{"formula": "Zr2DyN3", "sg": "No. 164", "xc": "optB86b-vdW+U", "remark": "doubtful: the cell isn't fully relaxed", "volume [Å³/atom]": 12.8}